Calculated properties

Formula, Symmetry, Theory, Result
Al4IrLaPd2, R-3m, r²SCAN, free-carrier plasma energy without interband screening 4.16 eV; minimum unscreened ħω_p over polarizations 2.99 eV; energy of the lowest plasmon mode 15.87 eV; negative of the ratio of the real to the imaginary part of the permittivity at 633 nm 0.14; solar-weighted absorptance of an optically thick sample 44 %; daylight transmission at 10 nm thickness 31 %
Li2Tl2Se3S, C2, r2SCAN+rVV10, main component V_zz of the EFG tensor at Li -0.055 ×10²¹ V/m²; lithium electric field gradient (EFG) asymmetry parameter 0.07; magnitude of C_Q(Li) 0.053 MHz; Li NQR frequency ν_NQR (highest line) 0.026 MHz; main component V_zz of the EFG tensor at Tl -1.85 ×10²¹ V/m²; thallium electric field gradient (EFG) asymmetry parameter 0.25
RbSSiTe2Tl, C2/m, r2SCAN+rVV10, VB1–VB2 splitting 0.00 eV
Br2Cs2I2Pb, I4/mmm, r2SCAN+rVV10, hole effective mass m_h* in the (001) plane 0.26 m_0
SrSc2Ga4, Immm, r²SCAN, average Bader volume per Sr atom 18.6 Å3; average Bader volume per Sc atom 13.6 Å3; average Bader volume per Ga atom 27.0 Å3
Ge2MoPt2Si, Pmc21, r²SCAN, Ge 4p electron count per atom (filled states) 2.7; occupied Ge 4p band center relative to the Fermi level -4.42 eV; Si 3p electron count per atom (filled states) 2.7; occupied Si 3p band center relative to the Fermi level -4.50 eV
U2Rh3Si5, Ibam, r²SCAN, shortest Rh–Si bond length 2.36 Å; shortest U–Si bond length 2.97 Å
Ga2Pt8Ta, C2/m, r²SCAN, Ta 5d partial density of states at the Fermi level per eV per Ta atom 0.60; Pt 5d partial density of states at the Fermi level per eV per Pt atom 0.67; Ga 4s partial density of states at the Fermi level per eV per Ga atom 0.091; Ga 4p partial density of states at the Fermi level per eV per Ga atom 0.27
Bi2CmO4I, P4/mmm, r²SCAN, hole effective mass m_h* in the (001) plane 1.4 m_0
Ba2Pd3PtSb4, P-4m2, r²SCAN, mean net atomic charge of Ba from Bader analysis 1.30 e; mean net atomic charge of Pd from Bader analysis -0.60 e; mean net atomic charge of Pt from Bader analysis -0.91 e; mean net atomic charge of Sb from Bader analysis 0.02 e
PtTi5Zn2, I4/mmm, r²SCAN, main component V_zz of the EFG tensor at Zn -5.26 ×10²¹ V/m²; zinc electric field gradient (EFG) asymmetry parameter 0.00; magnitude of C_Q(Zn) 15.5 MHz; Zn NQR frequency ν_NQR (highest line) 4.66 MHz
AgAuO4Y2, P-6m2, r2SCAN shifted to the HSE06 gap, n(E ⊥ c) at 589 nm 2.32; n_c(589 nm) 2.17